RPBE//r2SCAN+rVV10 gives the reaction CoCp(CO)2 → C7H4CoO2* + H* (by C-H scission; CoCp(CO)2 = dicarbonyl(cyclopentadienyl)cobalt) on bare Ru(0001) (1.01 nm² cell) (remark: not checked against measurements) a final-state energy with products adsorbed, relative to reactants at infinite separation of -0.94 eV. LAK gives Mo3S4 (R-3) (r2SCAN structure) a (ρ₀λ)_a, constant mean free path of 40.1 ×10⁻¹⁶ Ω m², a c-axis ρ₀λ figure of merit in the constant-mean-free-path approximation of 33.5 ×10⁻¹⁶ Ω m² and a ρλ product (constant mean free path, from the direction-averaged conductivity) of 37.6 ×10⁻¹⁶ Ω m². r2SCAN+rVV10 gives Cu_3/TiN(111)-Ti (clean surface, Ti-terminated) (most stable configuration found, no reaction with the surface) (remark: this method missed its lab check; the program warned about an electronic state; the slab's magnetism may be an artefact) a binding energy per atom relative to isolated adatoms (positive = bound) of 0.24 eV, a dissociation energy for loss of one atom as an isolated adatom of 0.45 eV, an energy per atom relative to the bulk metal of 0.08 eV and a per-atom atomisation energy of the adsorbed cluster into gas-phase atoms, leaving the clean slab of 4.06 eV. LAK on r2SCAN geometries predicts that an O vacancy holding one H (charge 0; as H on metal; the missing O was bonded to 1 In and 2 Zn; nearest metals Zn at 1.3 Å, Zn at 2.1 Å, In at 2.1 Å, Ga at 3.1 Å and Zn at 3.7 Å) in amorphous InGaZnO4 with a low mass density of 5.53 g cm⁻³ (remark: not checked against measurements; a learned potential made the glass; it may ionize in a larger cell; this form is never the stable one in HSE06) has a standard deviation σ of the entire In, Ga and H hyperfine pattern in ESR of 422.3 mT, an overall ESR hyperfine broadening from In, Ga and H nuclei (standard deviation σ, single dominant nucleus excluded) of 29.0 mT and a spin delocalization (participation ratio, fraction of the ~170-atom cell) of 0.044. r2SCAN+rVV10 on r2SCAN geometries predicts that the recoil ejection of Cl from the surface of Si(111) with an on-top H monolayer (one per top Si) plus an additional 0.9 HCl per nm² (primary knock-on atom Cl, 0.15 Å deeper than the outermost atom, 1 Cl–Si bond to the slab, directed along the normal toward vacuum, 1.15 nm² cell, 0 K) (remark: the same calculation in r2SCAN missed its lab check on differences between elements' cohesive energies) has an energy cost of removing a neutral chlorine atom with all atomic positions fixed of 4.27 eV. RPBE//rev-vdW-DF2 gives cyclo[CH2CH2CHCHCH] adsorbed on Si-terminated hexagonal MoSi2(10-11) (remark: the same calculation in rev-vdW-DF2 missed its lab check) a formation energy (reference species: CH4(g), H2(g)) of 6.10 eV. HSE06 on r2SCAN geometries predicts that an O atom (bonded to 3 In and 1 Zn; 3.29 Å from the defect) at interstitial H (charge -1; as a hydroxyl; nearest metals Zn at 2.5 Å, Zn at 2.6 Å, Zn at 2.7 Å, In at 2.8 Å and Zn at 3.0 Å) in non-crystalline In-Zn oxide of metal composition In:Zn = 1:1 (remark: such values missed their lab check; a learned potential made the glass; it may ionize in a larger cell; metals trap two of the electrons, and in HSE06 such forms are almost never as stable as charge +1; includes a lasting rearrangement of the glass) has a C_Q(¹⁷O) of -1.19 MHz. scalar-relativistic CCSD(T) gives an isolated pair of neutral Sr and Cs atoms (lowest electronic state found, relative to the separate atoms) (remark: not checked against measurements) an interatomic potential energy U(r) at r = 1 Å of 279.8 eV, an interatomic potential energy U(r) at r = 1.1 Å of 196.4 eV, an interatomic potential energy U(r) at r = 1.2 Å of 140.3 eV, an interatomic potential energy U(r) at r = 1.3 Å of 101.0 eV, an interatomic potential energy U(r) at r = 1.4 Å of 73.45 eV and an interatomic potential energy U(r) at r = 1.5 Å of 53.70 eV. RPBE on rescaled rev-vdW-DF2 geometries predicts that B substituting for one Cu atom in the first layer of the Cu(100) surface (remark: the same calculation in rev-vdW-DF2 missed its lab check on pure metals) has a formation energy of substitutional B at the Cu site relative to BH3(g) − 3/2 H2(g) and Cu(s) of 0.41 eV and an energy change on moving the impurity to this site from an equivalent site 5.4 Å below the surface of -0.65 eV. G0W0@r2SCAN + r2SCAN relaxation energies gives a copper interstitial defect in HfZrO4 (No. 2) (ordered alloy) (remark: a lower state may be missing; less sure for a partly filled d or f shell; the host's gap may be too narrow; not converged with the cell's size; not checked against measurements) an E(+3/+2) - E_VBM of 0.89 eV, an E(+2/+1) - E_VBM of 2.43 eV and an E(+1/-1) - E_VBM of 4.86 eV. r2SCAN+rVV10 gives GaN(0001) with NH2 on three of every four top Ga atoms and NH3 on the fourth, with adsorbed CH4 (molecularly adsorbed at 0.95 per nm²) (remark: the slab has an unscreened polarization field) a net Bader charge of the adsorbate of 0.00 e and a ΔE_vac on adsorption of -0.04 eV. PBEsol predicts that the hcp Ru(0001) / Ca-terminated CrB-type CaSi(010) junction (listed from the bottom up, matched at 6:2 surface cells, strained by up to 2%, close-packed rows parallel) (remark: the same calculation in r2SCAN missed its lab check; an idealized interface; a lower structure may exist) has a Ru/CaSi work of adhesion, Ru lower and CaSi upper of 2.59 J/m^2. HSE06 gives RhGe4 (P3121) (r2SCAN structure) a (ρ₀λ)_a, constant mean free path of 56.3 ×10⁻¹⁶ Ω m², a c-axis ρ₀λ figure of merit in the constant-mean-free-path approximation of 22.0 ×10⁻¹⁶ Ω m² and a ρλ product (constant mean free path, from the direction-averaged conductivity) of 37.1 ×10⁻¹⁶ Ω m². rev-vdW-DF2 predicts that CH3Cl adsorbed on Al/Ni-terminated NiAl(110) (remark: this method missed its lab check on binding energies) has a ΔG_ads (harmonic approximation, 200 °C, 10 Pa) of 0.70 eV, a ΔG_ads (harmonic approximation, 300 °C, 10 Pa) of 0.90 eV and a ΔG_ads (harmonic approximation, 400 °C, 10 Pa) of 1.10 eV. HSE06-D3(BJ)//r2SCAN+rVV10 predicts that the ligand transfer F* + Si(CH3)4 → CH3* + SiF(CH3)3, which hands CH3 to a top Zr atom (originally bonded to 5 F and 3 O) on fluorinated (-111) surface of monoclinic ZrO2 with 18.0 F atoms per nm² (periodic surface cell, 1.33 nm² in area) (remark: r2SCAN+rVV10 missed its lab check on barriers; a higher saddle may lie on the way; a lower path may exist; other bonds change too; the product has a lower form; the starting site has a lower form; the surface is metastable, as it has a lower form) has an overall barrier height with desorption, max(Ej − Ei) for state j after state i of 1.65 eV. r2SCAN predicts that an O atom (bonded to 2 In and 1 Ga; 3.51 Å from the defect) at an O vacancy (charge +2; the missing O was bonded to 1 In and 2 Ga; nearest metals Ga at 2.0 Å, Ga at 2.1 Å, In at 2.2 Å, Ga at 3.2 Å and In at 3.2 Å) in non-crystalline In-Ga oxide of metal composition In:Ga = 3:1 (remark: such values missed their lab check; a learned potential made the glass) has a C_Q(¹⁷O) of 4.27 MHz and an EFG asymmetry parameter η of 0.82. r2SCAN ΔSCF on HSE06 geometries gives the mean line of the regular O atoms inside the amorphous SiO2 in a stack of atomistic model 2 of SiO2 on the (001) surface of silicon (remark: one small model of the interface) a Si-VBM-referenced O 1s binding energy Eb with single-line calibration to experiment of 532.57 eV. ωB97M-V with measured sublimation enthalpies gives the reaction Mo((CH3)3CN)2Cl2(g) + 3/5 N2O(g) → Mo(s) + 8/5 CH3C(CH3)NH(g) + 8/5 CH3CN(g) + 3/10 O2(g) + 2 HCl(g) (remark: this method missed its lab check) a reaction enthalpy at 298 K of 1.67 eV. ωB97M-V//r2SCAN+rVV10 predicts that the reaction O-H* + InCp → O-In* + CpH (InCp = (cyclopentadienyl)indium) at a full inhibitor layer of (dimethylamino)trimethylsilane (bound by SiMe3(NMe2) + H* → SiC3H9* + C2H7N; 2.8 per nm²), less one molecule per cell, on amorphous SiO2 with 4.1 OH/nm² (1.45 nm² of surface per supercell) (remark: not checked against measurements; one patch of a glass that a learned potential made; the slab has a lower form) has a TS energy relative to separated reactants of 0.47 eV, a ΔE‡ (from the adsorbed state) of 1.13 eV, a ΔETS, inhibited minus uninhibited surface, each at its best site of 0.32 eV, a final-state energy with products adsorbed, relative to reactants at infinite separation of -0.41 eV and a ΔEr for non-interacting reactants going to non-interacting products of 0.14 eV. LAK on r2SCAN geometries gives 3C-SiC (space group F-43m) with 1.56% of the C atoms replaced by Ge (7.6×10²⁰ cm⁻³) (periodic dopants in charge state q = 0, undoped lattice parameters from r2SCAN, w/o SOC) (remark: not checked against measurements) a conduction electron group velocity as a fraction of the undoped band's at the filling level for one electron per dopant atom, corrected for folding by the dopant superlattice of 1, a spectral weight of the unfolded conduction band at the hypothetical EF for n = N_dopant of 95 %, a relative Ge weight in conduction-band states at the one-electron-per-dopant filling level of 1.5 % and a site-projected conduction-band weight (replaced atom, before doping, at the level reached with one electron per dopant) of 0.4 %. B2GP-PLYP-D3(BJ)//ωB97X-D3(BJ) predicts that the gas-phase ion-pair formation e⁻ + Fe(CO)4(NCMe) → Fe(CO)3(NCMe)⁻ + CO⁺ + e⁻ (NCMe: acetonitrile) (remark: not checked against measurements; the double hybrid and the other functionals disagree; spin-contaminated) has a 0 K thermochemical threshold energy of 16.55 eV. TASK on r2SCAN geometries predicts that In-doped SiGe (F-43m, 7.3×10²⁰ cm⁻³, 3.12% of Si sites substituted) (chemically ordered alloy, periodic neutral impurities, r2SCAN lattice of the undoped host, spin-orbit coupling neglected) (remark: not checked against measurements) has a L-valley energy relative to the conduction band minimum in the undoped host of 0.541 eV and a shift of the L-point conduction band valley relative to EC after doping of 0.019 eV. transition-state theory on ωB97M-V//r2SCAN+rVV10 predicts that the reaction aniline → NHPh* + H* (by N-H scission, opening one of the surface's Si-N bonds) on amorphous Si3N4 with 4.3 NH2 and 4.3 NH per nm² (1.16 nm² cell, gas at 10 Pa) (remark: r2SCAN+rVV10 missed its lab check on sticking probabilities; its edge-sharing tetrahedra may be unusually reactive; one patch of a glass that a learned potential made; the adsorbed and transition states count from slightly different forms of the surface; the slab has a lower form) has an Arrhenius activation energy referenced to the adsorbed state at 250 °C of 1.60 eV, a common logarithm of the forward reaction rate coefficient (per second, from the adsorbed state) at 250 °C of -3.5 and a base-10 logarithm of the per-site forward rate in s⁻¹ at 250 °C, assuming no reverse reaction of -8.6. r2SCAN gives orthorhombic PtSi (No. 62) (DFT-r2SCAN optimised structure, b0 < a0 < c0) (remark: the lattice has imaginary phonons at 295 K in one or more functionals) a ballistic-limit conductance per cross-sectional area, current crossing the (001) plane of 0.398 ×10¹⁵ S/m², a ballistic-limit conductance per cross-sectional area, current crossing the (100) plane of 0.455 ×10¹⁵ S/m², a ballistic-limit conductance per cross-sectional area, current crossing the (010) plane of 0.429 ×10¹⁵ S/m², a ballistic-limit conductance per cross-sectional area, current crossing the (110) plane of 0.439 ×10¹⁵ S/m², a ballistic-limit conductance per cross-sectional area, current crossing the (101) plane of 0.453 ×10¹⁵ S/m² and a ballistic-limit conductance per cross-sectional area, current crossing the (011) plane of 0.437 ×10¹⁵ S/m². r2SCAN predicts that tellurium at the oxygen position in monoclinic Ga2O3 (charge 0, on the O site with 3 Ga at 1.84 to 1.94 Å, atom: O with 4 Ga at 1.90 to 2.13 Å, 2.9 Å from the defect) has a ground-state q_Bader(O) of -1.31 e and a defect-induced change in the Bader charge on oxygen of 0.00 e. HISS predicts that near-interfacial H_i defect in an a-Al2O3/a-SiO2 stack (0.3 Å deep in the amorphous SiO2 measured from interface #2, number of bonds: 1 to O for charge +1 e, 1 to Al for charge -1 e) (remark: one site in one model; a lower state of another sort isn't counted; the H stays a proton, with its electrons on the stack's own atoms; its depth differs with its charge; the same calculation in HSE06 missed its lab check) has an effective U for charge state 0 of -2.86 eV. PBE0-D3(BJ)/SMD//B3LYP-D4 gives Si–H bond scission by HF2⁻(aq) in the SiGe model cluster Si(GeH3)(SiH3)2–H (microsolvated by 3 additional H2O, c(etchant) = 1 mol/L, direct path without an adduct) (remark: this method missed its lab check) a ΔG‡ at 25 °C (maximum rise in G from the reactants or any prior minimum) of 92.0 kJ mol⁻¹ and a log10 of the Eyring rate constant per bond (s⁻¹) at 25 °C and 1 M etchant of -3.3. r2SCAN with spin–orbit coupling + Boltzmann transport with a constant mean free path gives Y2MgGe2 (No. 127) (at the r2SCAN equilibrium geometry) (remark: not checked against measurements) a three-axis-averaged transverse orbital Δρ/ρ(0) at Bℓ = 100 T nm (ℓ the mean free path) of 2.9 %, a three-axis-averaged transverse orbital Δρ/ρ(0) at Bℓ = 1000 T nm (ℓ the mean free path) of 73 %, an orbital magnetoresistance with field parallel to current (average of three axes, B times mean free path = 100 T nm) of 0.89 % and an orbital magnetoresistance with field parallel to current (average of three axes, B times mean free path = 1000 T nm) of 16 %. ωB97M-V/SMD//B3LYP-D4 with 12 explicit outer waters and a learned potential's vibrations gives the aqueous conversion of [Ti(NH3)(OH)4] (trigonal bipyramidal, singlet) to [Ti(NH3)(OH)4(H2O)] (octahedral, singlet) (mass-balanced with liquid-phase water) (remark: not checked against measurements; unsure by about 10 kJ/mol) a standard Gibbs energy change at 25 °C of 2.0 kJ mol⁻¹. HSE06 on r2SCAN+rVV10 geometries gives B-substituted Al0.75Sc0.25N in the layered hexagonal phase, kept flat, with B at 4.17% cation-site occupancy (zero stress, one Al34Sc12B2N48 special quasirandom structure (SQS)) (remark: not checked against measurements) a valence band top measured from that of the wurtzite phase, using anion alignment of 1.45 eV and a conduction band edge position relative to the wurtzite conduction band edge, aligned at the anions of -0.34 eV. r2SCAN-D4//ωB97X-D3(BJ) gives the gas-phase dissociative electron attachment e⁻ + AsH(NHMe)2 → AsH(NHMe)⁻ + NHMe (remark: not checked against measurements) a 0 K thermochemical threshold energy of 1.57 eV. binary-encounter-Bethe (BEB) theory on Hartree-Fock orbitals with an ωB97M-V threshold predicts that gaseous Ru(C6H6) (name: (benzene)ruthenium) (remark: not checked against measurements; Hartree-Fock's electronic state may differ from DFT's) has a k_ion (Maxwellian electrons, kBT = 2 eV) of 2.2e-15 m³/s, a k_ion (Maxwellian electrons, kBT = 3 eV) of 1e-14 m³/s, a k_ion (Maxwellian electrons, kBT = 5 eV) of 4.3e-14 m³/s and a k_ion (Maxwellian electrons, kBT = 10 eV) of 1.7e-13 m³/s.